Calculated properties

When Sr2SnSe2S2 [P21/m] is calculated with r2SCAN + SOC, the valence spin splitting is 0.00 meV, the valence spin splitting coefficient α is 0.00 eV Å, the conduction spin splitting is 0.00 meV and the conduction spin splitting coefficient α is 0.00 eV Å. We ran HSE06 hybrid DFT on Tl2PdF8 [C2/m] and found that its computed least direct gap is 1.80 eV. When CaY2HfN4 [P2/m] is calculated with r2SCAN meta-GGA, the states at the Fermi level per eV per atom of its element (Ca 3d) is 0.002, the states at the Fermi level per eV per atom of its element (Y 4d) is 0.004, the states at the Fermi level per eV per atom of its element (Hf 5d) is 0.006 and the states at the Fermi level per eV per atom of its element (N 2p) is 0.012. We ran r2SCAN meta-GGA on YNi2Al2 [I4/mmm] and found that its nearest neighbours (Ni–Ni) is 2.33 Å, its nearest neighbours (Ni–Al) is 2.42 Å and its nearest neighbours (Y–Ni) is 3.05 Å. When Cu9S8 [Fm-3m] is calculated with r2SCAN meta-GGA, the plasma frequency is 3.13 eV, the rms Fermi velocity is 2.54 ×10⁵ m/s and the resistivity times mean free path is 13.7 ×10⁻¹⁶ Ω m². We ran r2SCAN meta-GGA on ordered Hf0.5Zr0.5Sb0.5As0.5 [P6_3mc] and found that its reflectance (450 nm) is 46 %, its reflectance (550 nm) is 46 %, its reflectance (633 nm) is 46 % and its reflectance (650 nm) is 47 %. We ran r2SCAN+rVV10 on Li2AgPuBr8 [P-1] and found that its magnetic moment is 0.00 μB/atom. When RbKSeO3 [P-3m1] is calculated with r2SCAN meta-GGA, the nearest neighbours (Se–O) is 1.70 Å, the nearest neighbours (K–O) is 2.64 Å and the nearest neighbours (Rb–O) is 3.16 Å. We ran r2SCAN meta-GGA on Cu2BS3 [Cc] and found that its elastic constant (C44) is 29.6 GPa, its elastic constant (C55) is 43.2 GPa, its elastic constant (C66) is 44.3 GPa, its elastic constant (C15) is 16.1 GPa, its elastic constant (C25) is -15.7 GPa and its elastic constant (C35) is 1.1 GPa. When RbHSO4 [P2_1/c] is calculated with r2SCAN meta-GGA, the electron mass (at 4° from the normal to the ab plane) is 0.51 m_e and the electron mass (across that direction) is 0.53 m_e. When Zr5Zn4Al [P4/mmm] is calculated with r2SCAN meta-GGA, the plasma frequency is 2.68 eV, the rms Fermi velocity is 3.43 ×10⁵ m/s, the resistivity times mean free path is 24.6 ×10⁻¹⁶ Ω m², the lowest plasma frequency is 1.85 eV, the highest plasma frequency is 3.01 eV and the resistivity times mean free path along best axis is 19.7 ×10⁻¹⁶ Ω m². When TmCd3 [Cmcm] is calculated with r2SCAN meta-GGA (remark: metallic, and in good metals electrons carry most of the heat), the bulk over shear modulus is 2.15, the longitudinal sound speed is 3.39 km/s, the transverse sound speed is 1.82 km/s, the mean sound speed is 2.03 km/s, the Debye temperature is 213 K and the minimum lattice thermal conductivity is 0.49 W/(m K). When C15H10Cl2N2O2 [P-1] is calculated with r2SCAN+rVV10 shifted to the HSE06 gap, the refractive index at long wavelengths is 1.94, the electronic permittivity is 3.76, the refractive index at 589 nm is 2.13, the birefringence at long wavelengths is 0.638, the birefringence at 589 nm is 0.980 and the onset of direct absorption at 1 per μm is 2.80 eV. We ran r2SCAN meta-GGA on Hf4GeC2Bi [P-6m2] and found that its absorption of a small sphere in water (400 to 700 nm) is 17 μm²/μm³ and its absorption of a small sphere in water (700 to 1350 nm) is 5.7 μm²/μm³. When Rb4RhGeCl12 [P4/mmm] is calculated with r2SCAN+rVV10, the formation energy is -1.62 eV/atom. When C12H13CuNO3 [P-1] is calculated with r2SCAN+rVV10 shifted to the HSE06 gap, the refractive index at 589 nm (at 43° from a) is 1.63, the refractive index at 589 nm (at 17° from b) is 1.77 and the refractive index at 589 nm (at 58° from c) is 2.15. When MgAgAl [Amm2] is calculated with r2SCAN meta-GGA, the electrons per atom (filled shells, Ag 4d) is 9.8, the band centre from the Fermi level (filled shells, Ag 4d) is -5.74 eV, the electrons per atom (filled shells, Al 3p) is 2.9 and the band centre from the Fermi level (filled shells, Al 3p) is -3.52 eV. When BaLa3Ti4O12 [P1] is calculated with r2SCAN+U, the field gradient Vzz (Ba) is -5.70 ×10²¹ V/m², the field gradient's asymmetry (Ba) is 0.15, the quadrupole coupling size (Ba) is 32.5 MHz and the highest NQR line (Ba) is 16.3 MHz. We ran r2SCAN shifted to the HSE06 gap + SOC on CsTl2CaCl5 [Immm] and found that its refractive index at long wavelengths is 1.81, its electronic permittivity is 3.29, its refractive index at 589 nm is 1.86, its birefringence at long wavelengths is 0.054, its birefringence at 589 nm is 0.061 and its Abbe number is 25. When HgBeSe2 [Pna2_1] is calculated with r2SCAN meta-GGA, the electron effective mass is 0.16 m_e. When Co3MnTe4 [P-43m] is calculated with r2SCAN meta-GGA, the electrons per atom (filled shells, Co 3d) is 7.6, the band centre from the Fermi level (filled shells, Co 3d) is -2.88 eV, the electrons per atom (filled shells, Mn 3d) is 5.6, the band centre from the Fermi level (filled shells, Mn 3d) is -3.14 eV, the electrons per atom (filled shells, Te 5s) is 1.9 and the band centre from the Fermi level (filled shells, Te 5s) is -11.57 eV. When Rh2MnAl [P4/mmm] is calculated with r2SCAN meta-GGA, the site moments (Rh) is 0.33 μB, the site moments (Mn) is 3.79 μB and the site moments (Al) is -0.06 μB. We ran r2SCAN+rVV10 on Cu2InAlTe4 [I-42m] and found that its shear modulus is 24.0 GPa, its Young's modulus is 63.0 GPa, its Poisson ratio is 0.31, its density is 5.70 g/cm³, its hydrostatic bulk modulus is 55.7 GPa and its universal anisotropy index is 0.77. When ordered Hf0.75Zr0.25O2 [P-1] is calculated with HSE06 hybrid DFT, the computed band gap is 5.51 eV.